Calculated properties

* cubic K2SnBr6 in Fm-3m, at 2 GPa: LDA (remark: doubtful) hole effective mass (harmonic mean over directions) 0.781 m0
* InGaN₂ in P6₃mc, under 6 GPa pressure: rSCAN hole effective mass (harmonic mean over directions) 0.740 m0
* In₅AlP₆ in Pm: LDA hole effective mass (harmonic mean over directions) 0.116 m0
* Li₄AsH in I4₁/a, uniaxial strain ∥ [001]: -0.75%: revPBE hole effective mass (harmonic mean over directions) 0.916 m0, strain energy per atom -0.398 meV atom⁻¹, tension-positive uniaxial stress -0.477 GPa
* BaSrZr2O6 in P4/mmm, +3% biaxial strain in the (001) plane, other dimensions held: r²SCAN (remark: doubtful) hole effective mass (harmonic mean over directions) 1.353 m0
* Na₆SiWO₈ in P2, +1% biaxial strain parallel to (100): r²SCAN (remark: doubtful) hole effective mass (harmonic mean over directions) 3.211 m0
* InGa₂Al₂P₅ in Cm, same cell size and shape as InGa₂Al₂As₅: LDA hole effective mass (harmonic mean over directions) 0.203 m0
* FeMg₃S₈ in R-3: PBEsol (remark: doubtful: the gap is so narrow that the bands may be inverted) hole effective mass (harmonic mean over directions) 1.485 m0
* Nb2S5 in Pmmn: r²SCAN hole effective mass (harmonic mean over directions) 1.398 m0, VRH shear modulus G 5.92 GPa, E_VRH 15.95 GPa, Poisson's ratio from the Hill-averaged bulk and shear moduli 0.347, polycrystalline longitudinal elastic wave velocity vl 2.997 km/s
* boron phosphide in P-6m2: LDA (remark: doubtful: the k-points may have missed a band edge, or a crossing of bands) hole effective mass (harmonic mean over directions) 0.323 m0
* MgCdZn₂O₄ in R3m, +1.5% biaxial strain parallel to (0001): PBE+D3 hole effective mass (harmonic mean over directions) 0.646 m0
* KLuS2 in R-3m: PBEsol hole effective mass (harmonic mean over directions) 0.473 m0
* ScGa3O6 in Cm: rSCAN (remark: doubtful) hole effective mass (harmonic mean over directions) 1.119 m0
* alpha-NaS in P-62m: LDA hole effective mass (harmonic mean over directions) 1.019 m0
* AgAuO in Cmme, uniaxial strain ∥ [100]: +2.4%: PBEsol hole effective mass (harmonic mean over directions) 0.253 m0, strain energy per atom 0.837 meV atom⁻¹, tension-positive uniaxial stress 0.655 GPa
* Al₄Se₃S in P3m1: PBEsol+D3 hole effective mass (harmonic mean over directions) 0.493 m0